Simulation summary

## K2Na6Ni3Ga4 (space group P-3m1)
r2SCAN+rVV10 results
fraction of incident solar radiation absorbed by a flat surface: 26 %
quasi-static Q_LSPR (−ε1/ε2) at 555 nm: 1.55
reflectivity at 555 nm: 65 %
visible light transmittance of a film 10 nm thick: 69 %
reflectance contrast between polarisations at 555 nm: 0 points
second-highest principal plasma energy divided by the highest: 1

## ZnAl2Te (space group P4/mmm)
r2SCAN+rVV10 results
fraction of incident solar radiation absorbed by a flat surface: 21 %
quasi-static Q_LSPR (−ε1/ε2) at 633 nm: 1.14
reflectivity at 633 nm: 78 %
visible light transmittance of a film 10 nm thick: 21 %
reflectance contrast between polarisations at 633 nm: 22 points

## Pd4PbAs3 (space group Imm2)
DFT-r2SCAN results
fraction of incident solar radiation absorbed by a flat surface: 37 %
quasi-static Q_LSPR (−ε1/ε2) at 633 nm: 0.28
reflectivity at 633 nm: 61 %
visible light transmittance of a film 10 nm thick: 24 %
reflectance contrast between polarisations at 633 nm: 11 points
second-highest principal plasma energy divided by the highest: 0.69

## BaMg2Pd (space group Cmcm)
DFT-r2SCAN results
fraction of incident solar radiation absorbed by a flat surface: 37 %
quasi-static Q_LSPR (−ε1/ε2) at 633 nm: 0.62
reflectivity at 633 nm: 61 %
visible light transmittance of a film 10 nm thick: 40 %
reflectance contrast between polarisations at 633 nm: 21 points
⟨ε2^inter⟩ (λ = 800–2500 nm): 33.0

## MgHg (space group Pm-3m)
DFT-r2SCAN results
fraction of incident solar radiation absorbed by a flat surface: 9 %
quasi-static Q_LSPR (−ε1/ε2) at 555 nm: 5.54
reflectivity at 555 nm: 93 %
visible light transmittance of a film 10 nm thick: 35 %
reflectance contrast between polarisations at 555 nm: 0 points
second-highest principal plasma energy divided by the highest: 1

## Ca3Al2Si4 (space group P-62m)
DFT-r2SCAN results
fraction of incident solar radiation absorbed by a flat surface: 49 %
quasi-static Q_LSPR (−ε1/ε2) at 633 nm: 0.00
reflectivity at 633 nm: 34 %
visible light transmittance of a film 10 nm thick: 57 %
reflectance contrast between polarisations at 633 nm: 21 points
second-highest principal plasma energy divided by the highest: 1

## Ni3GaAl4Si (space group P3m1)
DFT-r2SCAN results
fraction of incident solar radiation absorbed by a flat surface: 28 %
quasi-static Q_LSPR (−ε1/ε2) at 633 nm: 1.45
reflectivity at 633 nm: 68 %
visible light transmittance of a film 10 nm thick: 53 %

## Sc2Ga5Sn (space group P4/mmm)
DFT-r2SCAN results
fraction of incident solar radiation absorbed by a flat surface: 27 %
quasi-static Q_LSPR (−ε1/ε2) at 633 nm: 0.42
reflectivity at 633 nm: 69 %
visible light transmittance of a film 10 nm thick: 14 %
reflectance contrast between polarisations at 633 nm: 1 points
⟨ε2^inter⟩ (λ = 800–2500 nm): 39.2

## calcium diazenide (space group I4/mmm)
r2SCAN+rVV10 results
fraction of incident solar radiation absorbed by a flat surface: 14 %
quasi-static Q_LSPR (−ε1/ε2) at 633 nm: 6.96
reflectivity at 633 nm: 90 %

## HfRe (space group Fd-3m)
DFT-r2SCAN results
fraction of incident solar radiation absorbed by a flat surface: 33 %
quasi-static Q_LSPR (−ε1/ε2) at 800 nm: 0.68
reflectivity at 800 nm: 73 %
visible light transmittance of a film 10 nm thick: 19 %

## ThGa2 (space group I4_1/amd)
r2SCAN+rVV10 results
fraction of incident solar radiation absorbed by a flat surface: 44 %
quasi-static Q_LSPR (−ε1/ε2) at 555 nm: 0.00
reflectivity at 555 nm: 55 %
visible light transmittance of a film 10 nm thick: 19 %
reflectance contrast between polarisations at 555 nm: 3 points
second-highest principal plasma energy divided by the highest: 1

## CaGeSb2 (space group P4/mmm)
DFT-r2SCAN results
fraction of incident solar radiation absorbed by a flat surface: 20 %
quasi-static Q_LSPR (−ε1/ε2) at 532 nm: 1.44
reflectivity at 532 nm: 79 %
visible light transmittance of a film 10 nm thick: 19 %
reflectance contrast between polarisations at 532 nm: 5 points

## Li15Cu8Sn6 (space group Fm-3m)
DFT-r2SCAN results
fraction of incident solar radiation absorbed by a flat surface: 36 %
quasi-static Q_LSPR (−ε1/ε2) at 633 nm: 0.65
reflectivity at 633 nm: 60 %
visible light transmittance of a film 10 nm thick: 43 %
reflectance contrast between polarisations at 633 nm: 0 points
second-highest principal plasma energy divided by the highest: 1

## NaCa4Pb13Sb2 (space group P4/m)
DFT-r2SCAN results
fraction of incident solar radiation absorbed by a flat surface: 20 %
quasi-static Q_LSPR (−ε1/ε2) at 532 nm: 1.63
reflectivity at 532 nm: 80 %
visible light transmittance of a film 10 nm thick: 22 %
reflectance contrast between polarisations at 532 nm: 2 points
second-highest principal plasma energy divided by the highest: 1

## Ta2WB6 (space group P6/mmm)
DFT-r2SCAN results
fraction of incident solar radiation absorbed by a flat surface: 21 %
quasi-static Q_LSPR (−ε1/ε2) at 633 nm: 0.80
reflectivity at 633 nm: 73 %
visible light transmittance of a film 10 nm thick: 16 %

## CaCd2In (space group Fm-3m)
DFT-r2SCAN results
fraction of incident solar radiation absorbed by a flat surface: 26 %
quasi-static Q_LSPR (−ε1/ε2) at 633 nm: 0.91
reflectivity at 633 nm: 71 %
visible light transmittance of a film 10 nm thick: 23 %
reflectance contrast between polarisations at 633 nm: 0 points

## Hg2InNbS2 (space group P-6m2)
r2SCAN+rVV10 results
fraction of incident solar radiation absorbed by a flat surface: 40 %
quasi-static Q_LSPR (−ε1/ε2) at 633 nm: 0.22
reflectivity at 633 nm: 60 %

## ZrGeSb (space group P4/nmm)
DFT-r2SCAN results
fraction of incident solar radiation absorbed by a flat surface: 49 %
quasi-static Q_LSPR (−ε1/ε2) at 532 nm: 0.00
reflectivity at 532 nm: 50 %
visible light transmittance of a film 10 nm thick: 20 %
reflectance contrast between polarisations at 532 nm: 0 points

## YCo3B2 (space group P6/mmm)
DFT-r2SCAN results
fraction of incident solar radiation absorbed by a flat surface: 44 %
quasi-static Q_LSPR (−ε1/ε2) at 633 nm: 0.05
reflectivity at 633 nm: 55 %
reflectance contrast between polarisations at 633 nm: 3 points
second-highest principal plasma energy divided by the highest: 0.48

## antimony phosphide (space group Fm-3m)
DFT-r2SCAN results
fraction of incident solar radiation absorbed by a flat surface: 13 %
quasi-static Q_LSPR (−ε1/ε2) at 633 nm: 1.53
reflectivity at 633 nm: 86 %
visible light transmittance of a film 10 nm thick: 10 %
reflectance contrast between polarisations at 633 nm: 0 points
⟨ε2^inter⟩ (λ = 800–2500 nm): 168.6

## Sc3In2Se4 (space group P-3m1)
r2SCAN+rVV10 results
fraction of incident solar radiation absorbed by a flat surface: 52 %
quasi-static Q_LSPR (−ε1/ε2) at 633 nm: 0.00
reflectivity at 633 nm: 29 %
visible light transmittance of a film 10 nm thick: 52 %
reflectance contrast between polarisations at 633 nm: 2 points

## Y4PtTe3 (space group Pm-3m)
r2SCAN+rVV10 results
fraction of incident solar radiation absorbed by a flat surface: 54 %

## CaPdIn (space group Pnma)
DFT-r2SCAN results
fraction of incident solar radiation absorbed by a flat surface: 36 %
quasi-static Q_LSPR (−ε1/ε2) at 633 nm: 0.57
reflectivity at 633 nm: 60 %
visible light transmittance of a film 10 nm thick: 34 %

## NiAs-type IrSn (space group P6_3/mmc)
DFT-r2SCAN results
fraction of incident solar radiation absorbed by a flat surface: 39 %
quasi-static Q_LSPR (−ε1/ε2) at 633 nm: 0.51
reflectivity at 633 nm: 58 %
visible light transmittance of a film 10 nm thick: 31 %
reflectance contrast between polarisations at 633 nm: 29 points
⟨ε2^inter⟩ (λ = 800–2500 nm): 16.5

## AgTcO3 (space group Pm-3m)
DFT-r2SCAN results
fraction of incident solar radiation absorbed by a flat surface: 52 %
VLT of a 20 nm film: 38 %

## Sn2Sb12P7 (space group P-3)
DFT-r2SCAN results
fraction of incident solar radiation absorbed by a flat surface: 34 %
quasi-static Q_LSPR (−ε1/ε2) at 633 nm: 0.25
reflectivity at 633 nm: 65 %
visible light transmittance of a film 10 nm thick: 15 %
reflectance contrast between polarisations at 633 nm: 4 points
second-highest principal plasma energy divided by the highest: 1

## Ca2Pt2Ga (space group C2/c)
DFT-r2SCAN results
fraction of incident solar radiation absorbed by a flat surface: 44 %
quasi-static Q_LSPR (−ε1/ε2) at 633 nm: 0.18
reflectivity at 633 nm: 53 %
visible light transmittance of a film 10 nm thick: 34 %
reflectance contrast between polarisations at 633 nm: 30 points
⟨ε2^inter⟩ (λ = 800–2500 nm): 36.3

## IrB (space group P-6m2)
DFT-r2SCAN results
fraction of incident solar radiation absorbed by a flat surface: 44 %
quasi-static Q_LSPR (−ε1/ε2) at 633 nm: 0.00
reflectivity at 633 nm: 53 %
visible light transmittance of a film 10 nm thick: 30 %
reflectance contrast between polarisations at 633 nm: 25 points
⟨ε2^inter⟩ (λ = 800–2500 nm): 32.4

## AgTi2Si2N5 (space group P-3m1)
r2SCAN+rVV10 results
fraction of incident solar radiation absorbed by a flat surface: 59 %
quasi-static Q_LSPR (−ε1/ε2) at 633 nm: 0.00
reflectivity at 633 nm: 32 %

## Mg3AuGa5 (space group P-62m)
DFT-r2SCAN results
fraction of incident solar radiation absorbed by a flat surface: 30 %
quasi-static Q_LSPR (−ε1/ε2) at 300 nm: 1.41
reflectivity at 300 nm: 71 %
visible light transmittance of a film 10 nm thick: 10 %
reflectance contrast between polarisations at 300 nm: 20 points
second-highest principal plasma energy divided by the highest: 0.82

## SrMg2In (space group Cmcm)
DFT-r2SCAN results
fraction of incident solar radiation absorbed by a flat surface: 37 %
quasi-static Q_LSPR (−ε1/ε2) at 300 nm: 1.11
reflectivity at 300 nm: 63 %
visible light transmittance of a film 10 nm thick: 18 %

## AgPt3O6 (space group Cmmm)
DFT-r2SCAN results
fraction of incident solar radiation absorbed by a flat surface: 66 %
visible light transmittance of a film 200 nm thick: 0.0 %